Formula & Symmetry & System & Theory & Remark & Surface energy per unit area [J m⁻²] \\
\hline
Ge2Sb2Te5 & Cm & (010) surface, 12.0 Å film & DFT (LDA) & doubtful: it includes the strain energy of another functional's geometry & 0.26 \\
(010)-oriented orthorhombic ordered Cd$_{0.5}$Zn$_{0.5}$S$_{0.5}$Se$_{0.5}$ surface & Pmc2$_{1}$ & 14.1 Å film & PET-MAD-S 1.6+D3(BJ) (machine-learned potential) & - & 0.56 \\
(110)-oriented orthorhombic GaO$_{4}$P surface & C222$_{1}$ & 9.7 Å film & MACE-MPA-0 (machine-learned potential) & - & 0.84 \\
rhombohedral GaAlO$_{3}$ (gallium aluminum oxide) & R$\bar{3}$ & (0001) surface plane, 17.7 Å film & DFT-PBE & doubtful: it includes the strain energy of another functional's geometry & 1.01 \\
CrCo & P4/mmm & (110) surface, 5.2 Å film & MEAM (force field) & - & 1.97 \\
orthorhombic Na$_{2}$MnCl$_{4}$ (sodium manganese chloride) & Pbam & (010) surface plane, 17.6 Å film & revPBE & doubtful: it includes the strain energy of another functional's geometry & 0.21 \\
monoclinic TaNbO$_{5}$ (tantalum niobium oxide) & P2$_{1}$/m & (010) surface plane, 3.9 Å film & MACE-MPA-0 (machine-learned potential) & - & 0.55 \\
(10$\bar{1}$1)-oriented trigonal Te surface & - & 9.5 Å film & DFT-PBEsol & - & 0.25 \\
ZrTiN2 & R-3m & (10-10) surface, 4.5 Å film & PET-OMat-S (machine-learned potential) & - & 2.46 \\
(11$\bar{2}$0)-oriented rhombohedral As$_{2}$BeGe surface & R3m & 3.8 Å film & PET-MAD-S 1.6 (machine-learned potential) & - & 0.68 \\
orthorhombic PdAuSn$_{8}$ intermetallic & C222 & (010) surface plane, 17.3 Å film & DFT (r2SCAN) & - & 0.42 \\
TiTaGe2Si2 & F222 & (110) surface, 8.4 Å film & DFT (LDA) & - & 2.44 \\
tetragonal YFe$_{2}$Si$_{2}$ (yttrium iron silicide) & I4/mmm & (100) surface plane, 5.9 Å film & DFT-PBE & doubtful: it includes the strain energy of another functional's geometry & 2.35 \\
tetragonal Fe$_{2}$CoPd intermetallic & P4/mmm & (110) surface plane, 7.6 Å film & revPBE & doubtful: it includes the strain energy of another functional's geometry & 1.81 \\
orthorhombic Cu$_{3}$Sn intermetallic & Pmmn & (100) surface plane, 6.5 Å film & revPBE & doubtful: it includes the strain energy of another functional's geometry & 0.71 \\
tetragonal TiNb intermetallic & I4$_{1}$/amd & (110) surface plane, 4.6 Å film & DFT-PBE & doubtful: it includes the strain energy of another functional's geometry & 1.99 \\